| Crystal | Space group | System | Method | Remark | Result |
|---|---|---|---|---|---|
| Sc3TaCo4 | P4/mmm | - | PBEsol+DMFT | - | largest lasting moment of a d shell in the paramagnet 0.438 μB; largest instantaneous moment of a d shell 1.490 μB |
| Sc2Rh5P2 | P4/mmm | neutral P-on-Rh antisite (14-fold site), 36-atom cell, from the pure elements | LDA | doubtful: it includes the strain energy of another functional's geometry | defect formation energy -0.57 eV |